Computed values

[PW6B95-D3(BJ)//ωB97X-D3(BJ)] gas-phase ligand-exchange reaction Hf(N(CH3)2)4 + Si2H6 → HfH(N(CH3)2)3 + CH3N(CH3)SiH2SiH3 (remark: not checked against measurements; the saddle lies below the separated products): activation enthalpy at 298 K (from separated reactants, singlet path) = 5.5 kJ/mol
[rev-vdW-DF2] bond-breaking step (CH3)2NNH2* → N(CH3)2* + NH2* on Rh(111) with a pre-adsorbed (Cp) layer of 1.9 nm⁻², 1.57 nm² of surface per periodic cell: N-N distance in the transition state (breaking bond) = 1.95 Å, magnitude of the transition state's imaginary frequency (rigid slab) = 259 cm-1, net Bader charge on the adsorbate in the transition state = -0.07 e, zero-point correction to the forward barrier = -0.09 eV
[LDA on r2SCAN+rVV10 geometries] a free-standing (101) film of 8 cation layers cut from polar orthorhombic (Pca21) Hf0.5Zr0.5O2, polar axis c, Hf and Zr in alternate planes, 1×2 cell, with 1 × (O²⁻ added on the positive face and O²⁻ taken off on the negative face) per 74 Å² cell (remark: not checked against measurements; the bare film is only metastable): energy change from the bare film (per pair of charges put on the faces, negative if favorable) = -1.011 eV
[transition-state theory on RPBE with r2SCAN+rVV10's prefactor] single titanium adatom at the B-type step edge, with its triangular microfacet, on magnesium (0001) (remark: the same calculation in r2SCAN+rVV10 missed its lab check on barriers; the adatom is metastable, as it's lower once it enters or rearranges the surface; only a scale, as the barrier is under 3 kT): rate per path of hopping along the step's foot (400 °C) = 1.7e+11 s⁻¹